Relaxed structures from a DFT study of the reaction SiH2* → SiH* + H* (decomposition of an adsorbed fragment; the group's H moves to a surface Si atom that is two bonds from its site) bridging the two atoms of one dimer (Si and Si) on otherwise clean Si0.5Ge0.5(001)-2×1, strained to the lattice of Si (−2.0%)

They can include metastable forms and reference structures, such as a clean host or a free molecule. Learned potentials proposed many of the starting structures, and made any amorphous part.

A slab (Ge55H34Si58), relaxed in r2SCAN+rVV10 with the first 64 atoms held:
147
Lattice="15.3748 0 0 0 15.3748 0 0 0 25" pbc="T T F"
H 1.922 0.803 6.033
H 5.766 0.766 6
H 9.609 0.803 6.033
H 13.453 0.766 6
H 1.922 3.04 6.033
H 9.609 3.04 6.033
H 5.766 3.078 6
H 13.453 3.078 6
H 1.922 4.647 6.033
H 5.766 4.647 6.033
H 9.609 4.61 6
H 13.453 4.61 6
H 1.922 6.884 6.033
H 5.766 6.884 6.033
H 9.609 6.921 6
H 13.453 6.921 6
H 1.922 8.453 6
H 5.766 8.453 6
H 9.609 8.453 6
H 13.453 8.491 6.033
H 13.453 10.728 6.033
H 1.922 10.765 6
H 5.766 10.765 6
H 9.609 10.765 6
H 1.922 12.335 6.033
H 5.766 12.335 6.033
H 9.609 12.297 6
H 13.453 12.335 6.033
H 1.922 14.571 6.033
H 5.766 14.571 6.033
H 9.609 14.609 6
H 13.453 14.571 6.033
Si 1.922 1.922 7.018
Ge 5.766 1.922 7.018
Si 9.609 1.922 7.018
Ge 13.453 1.922 7.018
Si 1.922 5.766 7.018
Si 5.766 5.766 7.018
Ge 9.609 5.766 7.018
Ge 13.453 5.766 7.018
Ge 1.922 9.609 7.018
Ge 5.766 9.609 7.018
Ge 9.609 9.609 7.018
Si 13.453 9.609 7.018
Si 1.922 13.453 7.018
Si 5.766 13.453 7.018
Ge 9.609 13.453 7.018
Si 13.453 13.453 7.018
Si 0 1.922 8.424
Ge 3.844 1.922 8.424
Si 7.687 1.922 8.424
Ge 11.531 1.922 8.424
Ge 0 5.766 8.424
Si 3.844 5.766 8.424
Ge 7.687 5.766 8.424
Ge 11.531 5.766 8.424
Ge 0 9.609 8.424
Si 3.844 9.609 8.424
Si 7.687 9.609 8.424
Si 11.531 9.609 8.424
Ge 0 13.453 8.424
Ge 3.844 13.453 8.424
Si 7.687 13.453 8.424
Si 11.531 13.453 8.424
Si 7.686 0.001 9.783
Si 15.335 0.029 9.811
Ge 7.65 3.814 9.838
Si 11.587 3.841 9.823
Ge 15.304 3.813 9.835
Si 3.861 3.869 9.792
Ge 3.864 7.691 9.809
Ge 7.696 7.716 9.844
Si 15.367 7.688 9.83
Ge 3.85 11.504 9.842
Si 7.677 11.529 9.777
Si 11.543 11.531 9.77
Si 15.35 11.531 9.813
Ge 3.863 0.001 9.863
Ge 11.561 7.717 9.861
Ge 11.565 15.341 9.869
Si 1.88 0.035 11.122
Ge 1.933 3.819 11.147
Si 1.913 7.724 11.125
Si 1.875 11.513 11.136
Si 9.608 11.523 11.075
Ge 9.649 3.797 11.155
Si 9.617 7.721 11.201
Si 9.57 15.347 11.156
Ge 5.819 -0.001 11.309
Ge 5.713 3.842 11.322
Si 13.421 3.821 11.302
Ge 5.774 7.707 11.329
Ge 13.508 7.705 11.347
Ge 5.805 11.535 11.305
Ge 13.443 11.534 11.259
Si 13.495 15.372 11.311
Si 1.929 1.889 12.511
Si 9.601 1.865 12.517
Ge 1.92 5.805 12.517
Ge 9.667 5.765 12.535
Si 1.906 9.617 12.477
Si 9.643 9.661 12.478
Si 9.587 13.407 12.45
Ge 1.904 13.474 12.479
Si 13.441 1.915 12.69
Si 13.493 13.461 12.703
Ge 5.716 1.918 12.818
Ge 13.496 5.718 12.796
Ge 5.756 5.776 12.807
Ge 5.754 9.628 12.825
Si 13.486 9.648 12.755
Ge 5.783 13.453 12.819
Ge 0.049 2.047 14.029
Si 7.839 9.646 14.026
Si 0.103 9.709 14.011
Ge 11.461 9.738 14.039
Si 0.053 13.28 14.041
Ge 11.465 13.317 13.974
Si 3.68 1.771 14.075
Ge 7.792 1.769 14.114
Ge 11.473 2.062 14.061
Si 0.118 5.639 14.124
Ge 7.795 5.813 14.142
Si 3.678 9.503 14.052
Si 7.841 13.548 14.065
Si 3.728 13.617 14.079
Ge 11.469 5.667 14.163
Ge 3.749 5.945 14.179
Si 0.959 7.694 14.808
Ge 2.821 11.567 14.843
Ge 2.825 3.834 14.912
Si 8.781 11.592 14.852
Ge 0.909 15.321 14.9
Ge 10.553 15.361 14.859
Ge 8.782 3.792 15.014
Si 10.933 7.734 15.202
Si 8.505 7.782 15.243
Si 0.523 11.495 15.527
Si 0.529 3.839 15.607
Si 3.161 7.794 15.614
Si 8.272 15.297 15.611
Ge 3.288 -0.001 15.723
Si 11.087 3.822 15.683
Ge 11.061 11.56 15.714
Si 9.752 7.809 17.198
H 9.7 6.57 18.014
H 9.734 9.038 18.029

A slab (Ge55H34Si58), relaxed in r2SCAN+rVV10 with the first 64 atoms held:
147
Lattice="15.3748 0 0 0 15.3748 0 0 0 25" pbc="T T F"
H 1.922 0.803 6.033
H 5.766 0.766 6
H 9.609 0.803 6.033
H 13.453 0.766 6
H 1.922 3.04 6.033
H 9.609 3.04 6.033
H 5.766 3.078 6
H 13.453 3.078 6
H 1.922 4.647 6.033
H 5.766 4.647 6.033
H 9.609 4.61 6
H 13.453 4.61 6
H 1.922 6.884 6.033
H 5.766 6.884 6.033
H 9.609 6.921 6
H 13.453 6.921 6
H 1.922 8.453 6
H 5.766 8.453 6
H 9.609 8.453 6
H 13.453 8.491 6.033
H 13.453 10.728 6.033
H 1.922 10.765 6
H 5.766 10.765 6
H 9.609 10.765 6
H 1.922 12.335 6.033
H 5.766 12.335 6.033
H 9.609 12.297 6
H 13.453 12.335 6.033
H 1.922 14.571 6.033
H 5.766 14.571 6.033
H 9.609 14.609 6
H 13.453 14.571 6.033
Si 1.922 1.922 7.018
Ge 5.766 1.922 7.018
Si 9.609 1.922 7.018
Ge 13.453 1.922 7.018
Si 1.922 5.766 7.018
Si 5.766 5.766 7.018
Ge 9.609 5.766 7.018
Ge 13.453 5.766 7.018
Ge 1.922 9.609 7.018
Ge 5.766 9.609 7.018
Ge 9.609 9.609 7.018
Si 13.453 9.609 7.018
Si 1.922 13.453 7.018
Si 5.766 13.453 7.018
Ge 9.609 13.453 7.018
Si 13.453 13.453 7.018
Si 0 1.922 8.424
Ge 3.844 1.922 8.424
Si 7.687 1.922 8.424
Ge 11.531 1.922 8.424
Ge 0 5.766 8.424
Si 3.844 5.766 8.424
Ge 7.687 5.766 8.424
Ge 11.531 5.766 8.424
Ge 0 9.609 8.424
Si 3.844 9.609 8.424
Si 7.687 9.609 8.424
Si 11.531 9.609 8.424
Ge 0 13.453 8.424
Ge 3.844 13.453 8.424
Si 7.687 13.453 8.424
Si 11.531 13.453 8.424
Si 7.673 0.001 9.782
Si 15.322 0.027 9.81
Ge 7.655 3.816 9.831
Si 11.587 3.84 9.827
Ge 15.327 3.815 9.844
Si 3.887 3.868 9.785
Ge 3.848 7.687 9.828
Ge 11.544 7.72 9.848
Si 15.355 7.689 9.822
Ge 3.864 11.503 9.828
Si 7.696 11.529 9.767
Si 11.555 11.534 9.779
Si 15.353 11.535 9.82
Ge 3.832 -0.001 9.874
Ge 7.684 7.71 9.862
Ge 11.557 15.343 9.858
Si 1.848 0.027 11.149
Ge 1.974 3.815 11.144
Si 1.88 7.716 11.14
Si 1.897 11.511 11.118
Si 9.615 11.526 11.082
Si 9.564 15.352 11.14
Ge 9.643 3.788 11.157
Si 9.622 7.714 11.212
Ge 5.799 0.001 11.306
Si 13.478 0.003 11.299
Ge 5.731 3.847 11.317
Si 13.43 3.822 11.301
Ge 13.484 7.73 11.317
Ge 5.825 11.512 11.271
Ge 13.455 11.56 11.287
Ge 5.758 7.685 11.363
Si 9.644 13.426 12.44
Si 1.923 1.896 12.523
Si 9.598 1.854 12.522
Ge 9.605 5.749 12.549
Ge 1.926 5.79 12.537
Si 1.907 9.627 12.465
Si 9.641 9.66 12.487
Ge 1.899 13.444 12.496
Si 13.438 1.922 12.679
Si 13.464 13.494 12.731
Ge 5.724 1.914 12.806
Ge 13.514 5.745 12.752
Ge 5.783 5.75 12.848
Ge 5.756 9.634 12.82
Si 13.484 9.652 12.752
Ge 5.758 13.429 12.773
Ge 11.466 1.829 14.041
Ge 0.038 1.871 14.034
Si 0.104 9.554 13.999
Si 7.834 9.633 14.043
Si 3.673 9.701 14.033
Ge 11.461 9.754 14.045
Si 7.817 13.434 14.008
Ge 11.431 13.49 14.026
Si 3.691 1.995 14.078
Ge 7.78 2.008 14.139
Ge 11.516 5.798 14.144
Si 0.1 5.923 14.121
Si 3.737 13.27 14.081
Si 0.034 13.579 14.071
Ge 3.767 5.631 14.223
Ge 7.824 5.661 14.197
Si 0.949 3.896 14.843
Si 2.801 7.691 14.817
Si 0.945 11.576 14.778
Si 8.795 15.369 14.829
Si 10.534 3.817 14.895
Si 8.869 11.553 14.85
Ge 2.857 15.31 14.882
Si 8.417 7.726 15.234
Si 10.846 7.784 15.221
Si 0.574 7.776 15.523
Ge 0.476 0.004 15.687
Ge 3.205 3.739 15.75
Ge 3.217 11.481 15.664
Ge 11.128 11.618 15.682
Ge 11.056 15.339 15.679
Ge 8.285 3.804 15.82
Si 9.649 7.802 17.203
H 9.654 6.559 18.014
H 9.631 9.029 18.038

A slab (Ge55H34Si58), relaxed in r2SCAN+rVV10 with the first 64 atoms held:
147
Lattice="15.3748 0 0 0 15.3748 0 0 0 25" pbc="T T F"
H 1.922 0.803 6.033
H 5.766 0.766 6
H 9.609 0.803 6.033
H 13.453 0.766 6
H 1.922 3.04 6.033
H 9.609 3.04 6.033
H 5.766 3.078 6
H 13.453 3.078 6
H 1.922 4.647 6.033
H 5.766 4.647 6.033
H 9.609 4.61 6
H 13.453 4.61 6
H 1.922 6.884 6.033
H 5.766 6.884 6.033
H 9.609 6.921 6
H 13.453 6.921 6
H 1.922 8.453 6
H 5.766 8.453 6
H 9.609 8.453 6
H 13.453 8.491 6.033
H 13.453 10.728 6.033
H 1.922 10.765 6
H 5.766 10.765 6
H 9.609 10.765 6
H 1.922 12.335 6.033
H 5.766 12.335 6.033
H 9.609 12.297 6
H 13.453 12.335 6.033
H 1.922 14.571 6.033
H 5.766 14.571 6.033
H 9.609 14.609 6
H 13.453 14.571 6.033
Si 1.922 1.922 7.018
Ge 5.766 1.922 7.018
Si 9.609 1.922 7.018
Ge 13.453 1.922 7.018
Si 1.922 5.766 7.018
Si 5.766 5.766 7.018
Ge 9.609 5.766 7.018
Ge 13.453 5.766 7.018
Ge 1.922 9.609 7.018
Ge 5.766 9.609 7.018
Ge 9.609 9.609 7.018
Si 13.453 9.609 7.018
Si 1.922 13.453 7.018
Si 5.766 13.453 7.018
Ge 9.609 13.453 7.018
Si 13.453 13.453 7.018
Si 0 1.922 8.424
Ge 3.844 1.922 8.424
Si 7.687 1.922 8.424
Ge 11.531 1.922 8.424
Ge 0 5.766 8.424
Si 3.844 5.766 8.424
Ge 7.687 5.766 8.424
Ge 11.531 5.766 8.424
Ge 0 9.609 8.424
Si 3.844 9.609 8.424
Si 7.687 9.609 8.424
Si 11.531 9.609 8.424
Ge 0 13.453 8.424
Ge 3.844 13.453 8.424
Si 7.687 13.453 8.424
Si 11.531 13.453 8.424
Si 7.675 0 9.784
Si 15.329 0.028 9.808
Ge 7.648 3.816 9.829
Si 11.583 3.84 9.827
Ge 15.322 3.816 9.846
Si 3.88 3.868 9.781
Ge 3.856 7.688 9.83
Ge 11.545 7.718 9.844
Si 15.362 7.687 9.818
Ge 3.869 11.502 9.83
Si 7.689 11.53 9.774
Si 11.546 11.534 9.778
Si 15.358 11.536 9.821
Ge 7.682 7.71 9.862
Ge 11.562 15.345 9.855
Ge 3.843 15.372 9.876
Si 1.855 0.029 11.146
Ge 1.97 3.816 11.145
Si 1.885 7.718 11.138
Si 1.901 11.513 11.121
Si 9.614 11.527 11.09
Si 9.572 15.355 11.137
Ge 9.636 3.79 11.153
Si 9.626 7.71 11.205
Si 13.483 0.012 11.292
Ge 5.721 3.847 11.31
Si 13.423 3.822 11.302
Ge 13.489 7.719 11.304
Ge 5.818 11.512 11.289
Ge 13.447 11.56 11.277
Ge 5.806 15.362 11.318
Ge 5.761 7.696 11.374
Si 9.577 13.434 12.446
Si 1.918 1.896 12.522
Si 9.587 1.856 12.515
Ge 9.59 5.748 12.546
Ge 1.92 5.793 12.535
Si 1.907 9.627 12.466
Si 9.568 9.65 12.48
Ge 1.901 13.449 12.497
Si 13.434 1.923 12.684
Si 13.507 9.645 12.728
Si 13.485 13.495 12.714
Ge 5.713 1.917 12.797
Ge 5.774 5.747 12.841
Ge 13.509 5.746 12.757
Ge 5.778 9.634 12.849
Ge 5.784 13.426 12.803
Ge 11.45 1.838 14.033
Ge 0.034 1.869 14.035
Si 0.107 9.547 14.003
Ge 11.47 9.616 13.986
Si 3.678 9.699 14.03
Si 7.834 13.317 14.05
Ge 11.448 13.646 13.99
Si 3.685 1.993 14.076
Ge 7.765 2.008 14.125
Ge 11.502 5.793 14.141
Si 0.098 5.921 14.122
Si 7.852 9.74 14.081
Si 3.743 13.266 14.081
Si 0.04 13.58 14.074
Ge 3.762 5.63 14.221
Ge 7.808 5.662 14.196
Si 0.946 3.893 14.846
Si 2.799 7.693 14.814
Si 0.941 11.572 14.78
Si 8.694 15.334 14.817
Si 10.513 3.818 14.895
Ge 10.496 11.622 14.891
Ge 2.86 15.304 14.88
Si 10.77 7.744 15.24
Si 8.346 7.753 15.211
Si 0.571 7.771 15.53
Si 8.211 11.548 15.591
Ge 0.477 0.005 15.69
Ge 10.971 0.023 15.7
Ge 3.201 3.738 15.748
Ge 3.211 11.478 15.661
Ge 8.265 3.8 15.818
Si 9.545 7.801 17.204
H 9.573 6.563 18.022
H 9.584 9.03 18.034

A slab (Ge55H34Si58), relaxed in r2SCAN+rVV10 with the first 64 atoms held:
147
Lattice="15.3748 0 0 0 15.3748 0 0 0 25" pbc="T T F"
H 1.922 0.803 6.033
H 5.766 0.766 6
H 9.609 0.803 6.033
H 13.453 0.766 6
H 1.922 3.04 6.033
H 9.609 3.04 6.033
H 5.766 3.078 6
H 13.453 3.078 6
H 1.922 4.647 6.033
H 5.766 4.647 6.033
H 9.609 4.61 6
H 13.453 4.61 6
H 1.922 6.884 6.033
H 5.766 6.884 6.033
H 9.609 6.921 6
H 13.453 6.921 6
H 1.922 8.453 6
H 5.766 8.453 6
H 9.609 8.453 6
H 13.453 8.491 6.033
H 13.453 10.728 6.033
H 1.922 10.765 6
H 5.766 10.765 6
H 9.609 10.765 6
H 1.922 12.335 6.033
H 5.766 12.335 6.033
H 9.609 12.297 6
H 13.453 12.335 6.033
H 1.922 14.571 6.033
H 5.766 14.571 6.033
H 9.609 14.609 6
H 13.453 14.571 6.033
Si 1.922 1.922 7.018
Ge 5.766 1.922 7.018
Si 9.609 1.922 7.018
Ge 13.453 1.922 7.018
Si 1.922 5.766 7.018
Si 5.766 5.766 7.018
Ge 9.609 5.766 7.018
Ge 13.453 5.766 7.018
Ge 1.922 9.609 7.018
Ge 5.766 9.609 7.018
Ge 9.609 9.609 7.018
Si 13.453 9.609 7.018
Si 1.922 13.453 7.018
Si 5.766 13.453 7.018
Ge 9.609 13.453 7.018
Si 13.453 13.453 7.018
Si 0 1.922 8.424
Ge 3.844 1.922 8.424
Si 7.687 1.922 8.424
Ge 11.531 1.922 8.424
Ge 0 5.766 8.424
Si 3.844 5.766 8.424
Ge 7.687 5.766 8.424
Ge 11.531 5.766 8.424
Ge 0 9.609 8.424
Si 3.844 9.609 8.424
Si 7.687 9.609 8.424
Si 11.531 9.609 8.424
Ge 0 13.453 8.424
Ge 3.844 13.453 8.424
Si 7.687 13.453 8.424
Si 11.531 13.453 8.424
Si 7.675 0 9.785
Si 15.325 0.028 9.808
Ge 7.653 3.819 9.836
Si 11.578 3.844 9.835
Ge 15.325 3.814 9.842
Si 3.882 3.867 9.781
Ge 3.849 7.686 9.823
Ge 11.545 7.718 9.845
Si 15.364 7.687 9.815
Ge 3.869 11.502 9.829
Si 7.696 11.528 9.775
Si 11.554 11.533 9.778
Si 15.357 11.536 9.82
Ge 3.834 0 9.873
Ge 7.684 7.71 9.861
Ge 11.556 15.345 9.859
Si 1.849 0.026 11.147
Ge 1.972 3.812 11.143
Si 1.884 7.715 11.137
Si 1.901 11.511 11.118
Si 9.623 11.527 11.09
Si 9.568 15.351 11.147
Ge 9.633 3.8 11.18
Si 9.625 7.72 11.21
Si 13.48 0.006 11.294
Ge 5.722 3.842 11.311
Si 13.429 3.815 11.296
Ge 13.493 7.716 11.297
Ge 5.822 11.513 11.283
Ge 13.453 11.56 11.282
Ge 5.798 15.371 11.306
Ge 5.754 7.686 11.357
Si 9.611 13.422 12.45
Si 1.92 1.894 12.523
Si 9.59 1.854 12.53
Ge 1.924 5.789 12.531
Si 1.907 9.626 12.463
Si 9.6 9.656 12.49
Ge 1.899 13.444 12.496
Ge 9.596 5.784 12.585
Si 13.436 1.92 12.681
Ge 13.522 5.738 12.738
Si 13.503 9.636 12.723
Si 13.476 13.496 12.722
Ge 5.719 1.913 12.803
Ge 5.771 5.746 12.832
Ge 5.757 9.622 12.823
Ge 5.764 13.436 12.781
Ge 11.46 1.836 14.04
Ge 0.035 1.867 14.035
Si 0.105 9.547 13.995
Si 7.832 9.65 14.037
Ge 11.479 9.628 13.99
Si 3.673 9.698 14.03
Si 7.824 13.402 13.999
Ge 11.44 13.577 13.998
Si 3.688 1.994 14.076
Ge 7.767 2.022 14.144
Ge 11.544 5.796 14.147
Si 0.101 5.918 14.113
Si 3.738 13.27 14.077
Si 0.037 13.578 14.072
Ge 3.763 5.629 14.217
Ge 7.782 5.683 14.216
Si 0.949 3.891 14.841
Si 2.798 7.69 14.812
Si 0.939 11.572 14.776
Si 8.742 15.37 14.831
Si 10.533 3.826 14.89
Ge 2.857 15.308 14.882
Si 8.348 7.741 15.267
Si 10.885 7.75 15.282
Si 8.428 11.544 15.28
Ge 10.871 11.586 15.291
Si 0.568 7.769 15.52
Ge 0.476 0.002 15.689
Ge 3.204 3.739 15.747
Ge 3.212 11.48 15.658
Ge 11.016 15.372 15.685
Ge 8.289 3.819 15.818
H 7.841 11.571 16.649
Si 9.616 7.825 17.216
H 9.624 6.328 17.453

A slab (Ge55H34Si58), relaxed in r2SCAN+rVV10 with the first 64 atoms held:
147
Lattice="15.3748 0 0 0 15.3748 0 0 0 25" pbc="T T F"
H 1.922 0.803 6.033
H 5.766 0.766 6
H 9.609 0.803 6.033
H 13.453 0.766 6
H 1.922 3.04 6.033
H 9.609 3.04 6.033
H 5.766 3.078 6
H 13.453 3.078 6
H 1.922 4.647 6.033
H 5.766 4.647 6.033
H 9.609 4.61 6
H 13.453 4.61 6
H 1.922 6.884 6.033
H 5.766 6.884 6.033
H 9.609 6.921 6
H 13.453 6.921 6
H 1.922 8.453 6
H 5.766 8.453 6
H 9.609 8.453 6
H 13.453 8.491 6.033
H 13.453 10.728 6.033
H 1.922 10.765 6
H 5.766 10.765 6
H 9.609 10.765 6
H 1.922 12.335 6.033
H 5.766 12.335 6.033
H 9.609 12.297 6
H 13.453 12.335 6.033
H 1.922 14.571 6.033
H 5.766 14.571 6.033
H 9.609 14.609 6
H 13.453 14.571 6.033
Si 1.922 1.922 7.018
Ge 5.766 1.922 7.018
Si 9.609 1.922 7.018
Ge 13.453 1.922 7.018
Si 1.922 5.766 7.018
Si 5.766 5.766 7.018
Ge 9.609 5.766 7.018
Ge 13.453 5.766 7.018
Ge 1.922 9.609 7.018
Ge 5.766 9.609 7.018
Ge 9.609 9.609 7.018
Si 13.453 9.609 7.018
Si 1.922 13.453 7.018
Si 5.766 13.453 7.018
Ge 9.609 13.453 7.018
Si 13.453 13.453 7.018
Si 0 1.922 8.424
Ge 3.844 1.922 8.424
Si 7.687 1.922 8.424
Ge 11.531 1.922 8.424
Ge 0 5.766 8.424
Si 3.844 5.766 8.424
Ge 7.687 5.766 8.424
Ge 11.531 5.766 8.424
Ge 0 9.609 8.424
Si 3.844 9.609 8.424
Si 7.687 9.609 8.424
Si 11.531 9.609 8.424
Ge 0 13.453 8.424
Ge 3.844 13.453 8.424
Si 7.687 13.453 8.424
Si 11.531 13.453 8.424
Si 7.678 0.001 9.788
Si 15.319 0.026 9.812
Ge 7.66 3.824 9.845
Ge 15.332 3.811 9.836
Si 3.881 3.864 9.777
Si 11.582 3.853 9.843
Ge 3.847 7.686 9.819
Ge 11.552 7.718 9.84
Si 15.364 7.688 9.813
Ge 3.867 11.503 9.828
Si 7.695 11.526 9.774
Si 11.553 11.532 9.783
Si 15.354 11.537 9.82
Ge 3.835 -0.001 9.875
Ge 7.681 7.71 9.857
Ge 11.559 15.344 9.86
Si 1.848 0.024 11.147
Ge 1.974 3.809 11.142
Si 1.884 7.718 11.135
Si 1.899 11.513 11.116
Si 9.616 11.547 11.093
Si 9.572 15.35 11.148
Ge 9.64 3.808 11.209
Si 9.627 7.747 11.195
Ge 5.72 3.821 11.305
Si 13.441 3.798 11.288
Ge 13.494 7.726 11.296
Ge 5.819 11.519 11.278
Ge 13.456 11.565 11.283
Ge 5.8 15.357 11.308
Si 13.476 15.361 11.305
Ge 5.752 7.69 11.35
Si 1.924 1.892 12.523
Si 9.605 1.852 12.54
Ge 1.929 5.789 12.522
Si 1.904 9.628 12.462
Si 9.62 9.664 12.487
Ge 1.894 13.444 12.499
Si 9.627 13.432 12.465
Ge 9.611 5.842 12.605
Si 13.44 1.906 12.68
Ge 13.553 5.728 12.704
Si 13.485 9.643 12.723
Si 13.436 13.486 12.75
Ge 5.724 1.898 12.806
Ge 5.742 5.736 12.802
Ge 5.753 9.627 12.813
Ge 5.781 13.428 12.795
Ge 0.037 1.854 14.037
Si 0.095 9.548 13.987
Si 3.674 9.702 14.028
Si 7.834 9.699 14.015
Ge 11.474 9.771 14.013
Si 7.84 13.346 14.018
Ge 11.48 1.784 14.06
Si 3.692 1.984 14.077
Ge 7.782 1.959 14.133
Ge 11.597 5.751 14.129
Si 0.112 5.907 14.103
Si 3.742 13.264 14.074
Ge 11.407 13.416 14.054
Si 0.023 13.567 14.067
Ge 3.757 5.625 14.215
Ge 7.739 5.639 14.193
Si 0.952 3.878 14.837
Si 2.797 7.693 14.804
Si 0.938 11.568 14.774
Si 8.765 15.307 14.844
Si 10.549 3.784 14.866
Ge 2.857 15.297 14.881
Si 10.975 7.77 15.148
Si 8.291 7.729 15.162
Si 8.533 11.525 15.313
Si 0.566 7.766 15.506
Ge 3.208 3.732 15.745
Ge 3.211 11.479 15.659
Ge 11.007 11.557 15.684
Ge 11.033 15.297 15.681
Ge 0.476 15.362 15.687
Ge 8.304 3.78 15.777
H 7.771 11.525 16.599
Si 9.648 7.639 17.003
H 9.661 6.145 17.234

A slab (Ge55H34Si58), relaxed in r2SCAN+rVV10 with the first 64 atoms held:
147
Lattice="15.3748 0 0 0 15.3748 0 0 0 25" pbc="T T F"
H 1.922 0.803 6.033
H 5.766 0.766 6
H 9.609 0.803 6.033
H 13.453 0.766 6
H 1.922 3.04 6.033
H 9.609 3.04 6.033
H 5.766 3.078 6
H 13.453 3.078 6
H 1.922 4.647 6.033
H 5.766 4.647 6.033
H 9.609 4.61 6
H 13.453 4.61 6
H 1.922 6.884 6.033
H 5.766 6.884 6.033
H 9.609 6.921 6
H 13.453 6.921 6
H 1.922 8.453 6
H 5.766 8.453 6
H 9.609 8.453 6
H 13.453 8.491 6.033
H 13.453 10.728 6.033
H 1.922 10.765 6
H 5.766 10.765 6
H 9.609 10.765 6
H 1.922 12.335 6.033
H 5.766 12.335 6.033
H 9.609 12.297 6
H 13.453 12.335 6.033
H 1.922 14.571 6.033
H 5.766 14.571 6.033
H 9.609 14.609 6
H 13.453 14.571 6.033
Si 1.922 1.922 7.018
Ge 5.766 1.922 7.018
Si 9.609 1.922 7.018
Ge 13.453 1.922 7.018
Si 1.922 5.766 7.018
Si 5.766 5.766 7.018
Ge 9.609 5.766 7.018
Ge 13.453 5.766 7.018
Ge 1.922 9.609 7.018
Ge 5.766 9.609 7.018
Ge 9.609 9.609 7.018
Si 13.453 9.609 7.018
Si 1.922 13.453 7.018
Si 5.766 13.453 7.018
Ge 9.609 13.453 7.018
Si 13.453 13.453 7.018
Si 0 1.922 8.424
Ge 3.844 1.922 8.424
Si 7.687 1.922 8.424
Ge 11.531 1.922 8.424
Ge 0 5.766 8.424
Si 3.844 5.766 8.424
Ge 7.687 5.766 8.424
Ge 11.531 5.766 8.424
Ge 0 9.609 8.424
Si 3.844 9.609 8.424
Si 7.687 9.609 8.424
Si 11.531 9.609 8.424
Ge 0 13.453 8.424
Ge 3.844 13.453 8.424
Si 7.687 13.453 8.424
Si 11.531 13.453 8.424
Si 7.677 0.002 9.787
Si 15.329 0.029 9.809
Ge 7.655 3.819 9.836
Si 11.581 3.844 9.842
Ge 15.323 3.811 9.845
Si 3.881 3.866 9.779
Ge 3.846 7.69 9.82
Ge 11.549 7.719 9.841
Si 15.365 7.686 9.811
Ge 3.864 11.505 9.823
Si 7.698 11.522 9.786
Si 11.541 11.524 9.79
Si 15.361 11.536 9.813
Ge 3.845 0 9.878
Ge 7.674 7.715 9.853
Ge 11.563 15.347 9.857
Si 1.855 0.032 11.147
Ge 1.973 3.813 11.142
Si 1.883 7.716 11.135
Si 1.9 11.516 11.117
Si 9.616 11.516 11.133
Si 9.573 15.37 11.14
Ge 9.633 3.774 11.185
Si 9.616 7.711 11.19
Ge 5.808 0.004 11.32
Si 13.486 0.014 11.293
Ge 5.721 3.838 11.303
Si 13.433 3.803 11.307
Ge 13.496 7.702 11.293
Ge 5.811 11.537 11.275
Ge 13.457 11.564 11.265
Ge 5.75 7.7 11.352
Si 9.589 13.445 12.446
Si 1.926 1.897 12.528
Ge 1.925 5.791 12.529
Ge 9.629 5.783 12.54
Si 1.903 9.628 12.457
Si 9.572 9.598 12.536
Ge 1.904 13.449 12.492
Si 9.616 1.848 12.556
Si 13.42 1.908 12.706
Ge 13.517 5.733 12.744
Si 13.534 9.641 12.69
Si 13.493 13.491 12.706
Ge 5.743 1.924 12.817
Ge 5.769 5.754 12.802
Ge 5.736 9.648 12.806
Ge 5.783 13.442 12.799
Ge 0.036 1.861 14.037
Si 0.11 9.54 13.996
Ge 11.543 9.567 13.998
Si 3.665 9.713 14.026
Si 7.84 13.371 14.03
Ge 11.463 13.635 13.986
Ge 11.444 1.858 14.063
Si 3.701 2.003 14.076
Ge 7.794 5.657 14.149
Ge 11.504 5.666 14.096
Si 0.103 5.905 14.11
Si 7.769 9.762 14.077
Si 3.742 13.279 14.073
Si 0.044 13.575 14.069
Ge 7.787 2.053 14.165
Ge 3.772 5.634 14.209
Si 8.72 -0.001 14.82
Si 0.955 3.881 14.843
Si 2.803 7.695 14.802
Si 0.941 11.568 14.774
Ge 10.531 11.586 14.851
Ge 2.865 15.319 14.881
Si 8.268 7.742 15.124
Si 10.94 7.649 15.217
Si 10.828 3.771 15.34
Si 0.574 7.759 15.517
Si 8.248 11.578 15.523
Ge 0.483 -0.001 15.688
Ge 10.993 0.004 15.695
Ge 3.216 3.747 15.745
Ge 3.212 11.491 15.658
Ge 8.368 3.859 15.786
H 11.566 3.767 16.639
Si 9.565 7.89 17.026
H 9.653 9.4 17.099
